Calculated properties

OH-terminated Si(111) (one OH per surface Si atom), Hf atom (bonded to 4 Cl, and to 2 O of the surface) of intact adsorbed HfCl4, adsorbate coverage of 0.87 per nm² | HSE06 ΔSCF on r²SCAN+rVV10 geometries (remark: not checked against measurements; an idealized termination; less sure, as electrons probably drifted into a level that the hole pulls down; less sure for a transition metal in a compound) | shift in Hf 4f7/2 core ionisation energy relative to hafnium attached to 4 Cl in HfCl4 gas: -2.36 eV
cubic ZrC (Fm-3m), Au interstitial (Au_i) | PBEsol on r²SCAN geometries (remark: not checked against measurements; it pushes an atom of C off its site) | solution energy of Au relative to bulk Au: 6.81 eV
cobalt interstitial in amorphous GeO2, in charge state 0, mean value across supercells | r2SCAN meta-GGA (remark: not checked against measurements; a learned potential made the glass; charge or spin leaves the guest in some cells) | energy barrier to migrate 10 Å from the most stable site: 2.77 eV
hydroxylated (-111)-oriented monoclinic HfO2 surface with 2.3 × 10¹⁴ terminal and 2.3 × 10¹⁴ bridging OH per cm², band of the O-H stretch of hydrogen-bonded OH bonded to two Hf (2 modes per cell) at the reacting site before the step O-H* + ZrCl4 → O-ZrCl3* + HCl, cell covering 1.3 square nanometres | r²SCAN+rVV10 (remark: such values missed their lab check in r2SCAN+rVV10; rough for a hydrogen-bonded group) | Morse-estimated fundamental ν_01: 2814 cm^-1
amorphous ternary oxide containing indium and gallium in a mole ratio of 1 to 5, Ga atom (bonded to 4 O at 1.82 to 1.89 Å), defect-free quenched configuration #5 | r2SCAN meta-GGA (remark: such values missed their lab check; a learned potential made the glass) | ⁷¹Ga C_Q: -18.0 MHz | quadrupole asymmetry parameter η: 0.62
Mn on the Ni site at the (111) twin boundary in MnP-type NiSi, A = 1.14 nm² per solute | RPBE (remark: not checked against measurements) | solute binding energy at the most stable site relative to a substitutional site in bulk NiSi, negative if bound: -0.08 eV
thermal ALD of Ni on Ni(111) from Ni(EtCp)2, then N2H4, doses: 10 Pa for 2 s then 100 Pa for 10 s, with 5 s purges | a mean-field microkinetic model on optB88-vdW//rev-vdW-DF2 (worse than guessing on published processes) (remark: this model missed its lab check; the model has no sink for the precursor's carbon, so any that stays limits growth; saturation is unsure, as dense layers rebuild the surface; no growth of Ni, with solid C favoured; that may be false, as this functional puts deposition too far uphill) | net per-cycle Ni growth at 100 °C: 0.00 atoms/nm² | net per-cycle Ni growth at 200 °C: 0.00 atoms/nm² | net per-cycle Ni growth at 300 °C: 0.00 atoms/nm²
Ru (P63/mmc), randomly placed Mn atoms on Ru sites, 12.0 per 100 lattice sites, begun with parallel moments, atoms at rest, averaged over directions | r²SCAN + Kubo-Greenwood on PBEsol geometries (remark: functionals differ widely on it; some moments ended antiparallel, which may not be the lowest order; this functional tends to overestimate metals' moments) | ρ_0↑ (↑ = spin parallel to the starting moments): 39 μΩ·cm | ρ_0↓ (↓ = spin antiparallel to the starting moments): 82 μΩ·cm
the gas-phase silylation RuCl4 + SiHCl3 → Ru(SiCl3)Cl3 + HCl | ωB97M-V//ωB97X-D3(BJ) (remark: not checked against measurements; a ground state's spin is unsure) | heat of reaction ΔH at 298 K: -48.6 kJ mol⁻¹ | free enthalpy of reaction Δ_rG at 100 °C and 1 bar: -39.2 kJ mol⁻¹ | free enthalpy of reaction Δ_rG at 200 °C and 1 bar: -36.2 kJ mol⁻¹ | free enthalpy of reaction Δ_rG at 300 °C and 1 bar: -33.3 kJ mol⁻¹ | free enthalpy of reaction Δ_rG at 400 °C and 1 bar: -30.4 kJ mol⁻¹
PCH3* → CH3* + P* on Al/Cu-terminated η2-CuAl(001) (axes b < c < a) | harmonic transition-state theory on r²SCAN+rVV10//rev-vdW-DF2 (remark: the same calculation in rev-vdW-DF2 missed its lab check on barriers) | log10 of the forward rate constant in s⁻¹ at 200 °C: 1.3 | log10 of the forward rate constant in s⁻¹ at 300 °C: 3.4 | log10 of the forward rate constant in s⁻¹ at 400 °C: 4.8 | log10 of the backward rate constant in site⁻¹ s⁻¹ at 300 °C and unit coverages: -2.9
surface reaction Al(CH3)2F_ads → Al(CH3)F_ads + CH3_ads on Ni2Al3(10-11), Al termination | r²SCAN+rVV10//rev-vdW-DF2 (remark: the same calculation in rev-vdW-DF2 missed its lab check) | E_TS − E_IS, with the adsorbed reactant as initial state: 0.19 eV | transition-state level on the energy profile, with the gas-phase reactant as zero: -1.67 eV
CH2CH2OH on I-precovered Mo(110) (5.3 I/nm²), 1.12 nm² of surface per periodic cell | rev-vdW-DF2 | net QTAIM charge on the adsorbate: -0.49 e | Δφ on adsorption: -0.32 eV | ω_max of the adsorbate (harmonic): 3560 cm^-1